First-principles data

According to PBEsol, TiTaZnC (R3m) has a lowest optical phonon at the zone centre (negative if imaginary) of 106.1 cm⁻¹, a resistivity from phonons at 300 K (in the basal plane) of 39.48 μΩ cm, a resistivity from phonons at 300 K (along c) of 47.86 μΩ cm, an electron-phonon coupling constant λ of 0.663 and an electrons' mean free path at 300 K of 3.216 nm.
At the PBEsol level, NiFe (Cmmm) shows a lowest optical phonon at the zone centre (negative if imaginary) of 171.6 cm⁻¹.
According to HSE06, Mg<sub>2</sub>HfPt<sub>3</sub> (P4/mmm) has a lowest optical phonon at the zone centre (negative if imaginary) of 73.89 cm⁻¹.
At the PBEsol level, HfTaW2Si2 (Fmm2) shows a lowest optical phonon at the zone centre (negative if imaginary) of 96.03 cm⁻¹, an electron-phonon coupling constant λ of 0.694 and an electrons' mean free path at 300 K of 2.693 nm.
According to r2SCAN, Li<sub>3</sub>Cl<sub>2</sub>At (Imm2) (+2.4% biaxial strain in the (001) plane) has a lowest optical phonon at the zone centre (negative if imaginary) of 64.58 cm⁻¹, a mean electronic relative permittivity of 2.919 and a long-wavelength refractive index (mean over directions) of 1.709.
According to PBEsol, Mg<sub>3</sub>Sn<sub>3</sub>S<sub>4</sub>Se<sub>2</sub> (P3m1) has a lowest optical phonon at the zone centre (negative if imaginary) of 43.72 cm⁻¹.
According to LDA, Sr<sub>2</sub>SiF<sub>8</sub> (C2/m) has a lowest optical phonon at the zone centre (negative if imaginary) of 61.44 cm⁻¹.
As measured, ZnGeN2 (Pna21) has a refractive index of 2.34 (film, at 632.8 nm, in the basal plane, TM guided mode, assumed to be n_y). According to r2SCAN, orthorhombic ZnGeN2 (Pna21) (+1% uniaxial strain along [100]) has a lowest optical phonon at the zone centre (negative if imaginary) of 130.7 cm⁻¹, a mean electronic relative permittivity of 5.536 and a long-wavelength refractive index (mean over directions) of 2.353.